Simulation summary

According to r2SCAN+rVV10, NiAlSi₂ (P3m1) has a heat of formation of -0.38 eV per atom. At the DFT-r2SCAN level, Na₂BeSiSe₄ (I-42m) shows a density of 3.86 g/cc and a cohesive energy (E_coh) of 3.54 eV per atom. At the r2SCAN, of the electrons alone, at long wavelengths level, tetragonal lead titanate shows a birefringence of 0.084 and a refractive index of 2.520. In the lab, PbTiO3 (P4mm) shows a refractive index of 2.75 (tetragonal, at 589 nm). According to derived from perturbation theory for the dielectric response (r2SCAN), AgTaOCl₄ (C2/m) has a refractive index for light polarised along the slowest principal axis of 2.14 and a largest principal value of Z*(Ta) of 10.15 e. At the rev-vdW-DF2 level, PdBrCl (P2₁) shows a net magnetization of 0.00 Bohr magnetons per atom. At the DFT-HSE06 level, FePSe (P2₁/c) shows a calculated lowest direct bandgap of 1.20 eV. According to DFT-r2SCAN, Tl₂SrO₂ (R-3m) has a heat of formation of -1.62 eV per atom. According to r2SCAN+rVV10, CaAu₄Cd₂ (I4/mmm) has a heat of formation of -0.47 eV per atom. According to DFT-r2SCAN, Zn₂Ti₃O₈ (R-3m) has an atomic volume of 11.1 A^3/atom. According to r2SCAN+D4, AuICl₂ (R3m) has a net magnetization of 0.00 Bohr magnetons per atom. According to DFT-r2SCAN, LiHoCu₂Cl₆ (Pmn2₁) has a max. k_t² of 1.0 %, a maximum longitudinal piezoelectric coefficient d33 of 6.7 pC/N, a maximum longitudinal piezoelectric stress coefficient of 0.17 C m⁻², a maximum e31,f of 0.20 C m⁻², a piezoelectric voltage coefficient g33 along the direction of its maximum of 122.7 mV m/N and a largest ratio of the squared effective piezoelectric coefficient e31,f to the absolute permittivity of 0.8 GPa. At the DFT-r2SCAN level, PtCdSn (Pnma) shows a hyperbolic bandwidth of 0.00 eV, a C* (CIE L*C*h) of 1, a L* of 83, a CIE a* of -1, a b* value of 1 and a minimum principal-axis plasma energy ħω_p,min of 4.38 eV. According to linear response in PBEsol, Ba₂PtAu (Amm2) has an electron-phonon coupling constant of 0.30. According to DFT-r2SCAN, ScMoAs (Pnma) has a heat of formation of -0.82 eV per atom. According to DFT-PBEsol, ThPb₃ (Pm-3m) has an Allen–Dynes logarithmic average frequency of 7.0 meV, a London penetration depth λL in the clean limit of 39 nm, a coherence length ξ of the defect-free superconductor of 259 nm and a Fermi-surface variation of the superconducting energy gap Δ of 22 %. According to DFT-PBEsol, BaAuSi (P6₃/mmc) has a 300 K nanowire resistivity for a square cross section 8 nm on a side of 35.4 μΩ·cm. At the r2SCAN+rVV10 level, Ti2Pd2Al (I4/mmm) shows a net magnetization of 0.00 Bohr magnetons per atom. According to linear response in PBEsol, CuHgSe2 (P-4m2) has an electron-phonon coupling constant of 0.57. According to DFT-r2SCAN, KGdIrH₆ (F-43m) (remark: the magnetic order is undecided) has a net magnetization of 0.00 Bohr magnetons per atom. According to DFT-r2SCAN, Cs3GaWO6 (Cmc21) has an atomic volume of 21.7 A^3/atom. According to DFT-HSE06, BeAuScS₃ (P-3m1) has a calculated lowest direct bandgap of 2.48 eV. At the DFT-r2SCAN level, barium perrhenate (C2/m) shows a heat of formation of -2.19 eV per atom. According to vdW-DF-cx, antifluorite potassium oxide has a net magnetization of 0.00 Bohr magnetons per atom. At the DFT-r2SCAN level, Y₂MgTe₂Br₄ (C2/m) shows a net magnetization of 0.00 Bohr magnetons per atom.